Calculated properties

1. clean C54-type TiSi2(001) in comparison with amorphous SiO2 at a surface OH concentration of 4.1 per nm², initial uptake of MoCl5 after the inhibitor aniline (100 Pa; a layer with a one-molecule gap in each cell wherever it stays), precursor pressure of 10 Pa: transition-state theory on r2SCAN+rVV10 (no better than guessing on published processes) (remark: this method missed its lab check on sticking probabilities; first steps on ideal surfaces, not a film's selectivity; one patch of a glass that a learned potential made; the slab has a lower form; this approach missed its lab check on selectivity; uptake on SiO2 may be too low; uptake on TiSi2(001) is rough) log10 of the uptake rate on TiSi2(001) over that on SiO2 at 250 °C 1.0, log10 of the uptake rate on TiSi2(001) over that on SiO2 at 400 °C 1.7